Calculated properties

r2SCAN+rVV10 predicts that FNO adsorbed on the α-cristobalite SiO2 (101) surface (4.9 single silanols nm⁻²) (not dissociated, surface concentration 0.61E14 cm-2) has a deformation energy of the surface of 0.24 eV, a deformation energy of the adsorbate of 0.16 eV, an interaction energy of the deformed adsorbate and surface of -0.94 eV, a nonlocal dispersion term of the adsorption energy of -0.12 eV, a zero-point energy change on adsorption of 0.04 eV and a highest harmonic wavenumber of the adsorbate of 2080 cm-1.

r2SCAN+rVV10 predicts that CO adsorbed on Ir(111), with a quarter layer of O in fcc hollows (2×2) (coverage 0.98 per nm², intact) has a deformation energy of the surface of 0.24 eV, a deformation energy of the adsorbate of 0.02 eV, an interaction energy of the deformed adsorbate and surface of -2.65 eV, a nonlocal dispersion term of the adsorption energy of -0.18 eV, a zero-point energy change on adsorption of 0.09 eV and a highest harmonic wavenumber of the adsorbate of 2078 cm-1.